Q: What does r²SCAN give for K3ClBr2 [P-3m1, No. 164] (under 0.5 GPa)?
A: The static dielectric constant is 5.